DFT-r2SCAN gives Sc₂NbGe₂ [P4/mbm] a formation enthalpy of -0.73 eV/atom. DFT-r2SCAN predicts that La₂Ir₄GaP₃ [P4̄m2] has a formation enthalpy of -1.03 eV/atom. r²SCAN+U+rVV10 gives K₂VCl₆ [Immm] a formation enthalpy of -1.75 eV/atom. r²SCAN+U predicts that CaInCr₂O₈ [I4̄m2] has a formation enthalpy of -2.05 eV/atom. DFT-r2SCAN predicts that Y₃Ru₂Sn [P4/mmm] has a formation enthalpy of -0.48 eV/atom. r²SCAN+U gives Rb₂CoF₆ [Fm3̄m] a formation enthalpy of -2.50 eV/atom. r²SCAN+U+rVV10 gives SrIn₂TiF₈ [P2/m] a formation enthalpy of -3.11 eV/atom. r²SCAN+rVV10 gives C12H32CuF2N4O4 [P-1] a formation enthalpy of -0.46 eV/atom.